1. *CCHO + *O → *CCO + *OH on Mo(321): rev-vdW-DF2 (remark: this method missed its lab check) activation energy relative to the separately adsorbed reactants 1.60 eV
2. reaction of adsorbed SiF with adsorbed H to form adsorbed HF and adsorbed Si on rhodium (211): RPBE//rev-vdW-DF2 activation energy relative to the separately adsorbed reactants 1.88 eV
3. reaction Ru(cod)* + O* → Ru* + cyclo[CH(O)CH2CH2CHCHCH2CH2CH]* on Ru(0001), cod: 1,5-cyclooctadiene: rev-vdW-DF2 (remark: this method missed its lab check; the saddle is only one stage's, and another may be higher; the barrier may be too low, as DFT didn't follow the whole path; DFT didn't follow the whole path) activation energy relative to the separately adsorbed reactants 2.60 eV